First-principles data

According to r2SCAN meta-GGA, ZrIrPtCu (Pmmm, orthorhombic) has a volume of 15.3 Å³/atom.

According to r2SCAN meta-GGA, LiAlF4 (Pnc2) has a volume of 9.5 Å³/atom.